Simulation summary

| Compound | System | Theory | Remark | Result |
|---|---|---|---|---|
| SiO2 on Si(110) | O atom (bonded to 2 Si at 1.61 to 1.62 Å with an angle of 153°; 2.5 Å from the defect's centre; 4.9 Å into the amorphous SiO2 from the other interface) at an O vacancy (charge 0; 5.5 Å into the amorphous SiO2 from the interface) in a stack | PBEsol ΔSCF on HSE06 geometries | atoms' shifts narrowly missed their lab check; one small model of the interface | E_B(O 1s, with defect) − E_B(O 1s, same atom without defect) -0.12 eV; initial-state contribution to the O 1s core-level shift relative to the same atom without the defect 0.14 eV; final-state contribution to the O 1s core-level shift relative to the same atom without the defect -0.26 eV |
| hydroxylated hexagonal La2O3(0001) surface at a coverage of 10.0 OH nm⁻² | surface O atom (bonded to 3 La, and to Zr of the adsorbate; 0.4 Å below the adsorbate-free surface's top heavy atom) beside the adsorbed product of the step O-Zr(C5H5)(NMe2)2* + H2O → O-Zr(C5H5)(NMe2)(OH)* + HNMe2 (earlier: ZrCp(NMe2)3 binds at O-H and loses NMe2 as HNMe2), surface concentration Γ = 0.83 nm⁻² | PBEsol ΔSCF on r²SCAN+rVV10 geometries | its lab check passed, but had no case like this; one of several forms of this termination; the surface is metastable, as it has a lower form; the substrate's O line converged slowly; the product may have lower forms; a little less sure, as it converged slowly | XPS chemical shift of O 1s from the substrate component 0.18 eV |
| amorphous HfO2 on amorphous SiO2 | O atom (bonded to 2 Si at 1.67 to 1.71 Å and 1 Hf at 2.44 Å; 3.2 Å from the defect's centre; 1.5 Å into the amorphous SiO2 from the interface) at interstitial H (charge +1; 0.1 Å into the amorphous SiO2 from the interface) in a stack | r²SCAN ΔSCF on HSE06 geometries | atoms' shifts narrowly missed their lab check; one small model of the interface; includes this model's interface dipole | O 1s core-level shift with respect to the mean binding energy in the interior of a-HfO2 without the defect 2.67 eV |
| amorphous oxide of Ga and Zn in the atomic ratio 2:1 | O atom (neighbours Ga at 1.79 Å (which has 4 O), Ga at 1.82 Å (4 O), Zn at 2.10 Å (5 O); 3.01 Å from the defect) at an O vacancy (charge +2; the missing O was bonded to 3 Ga; nearest metals Ga at 2.0 Å, Ga at 2.5 Å, Ga at 3.1 Å, Ga at 3.5 Å and Ga at 3.5 Å) | r²SCAN ΔSCF | not checked against measurements; a learned potential made the glass; without the cell's charged background, about 0.2 eV higher per unit of positive charge | O 1s core-level binding energy shift relative to the O average in the defect-free film -0.14 eV |